DFT results

Q: What does r2SCAN give for Zr2TiPt2NiGe3 (Imm2)?
A: The electron band mass is 1.00 m_e.

Task: estimate the HSEsol result for a neutral Hf monovacancy (site 2 of 3) in Hf₃Zr₂CN₄ (No. 160) (30-atom cell).
Answer: DOS near EF (about ±0.4 eV) 0.200 states/eV per atom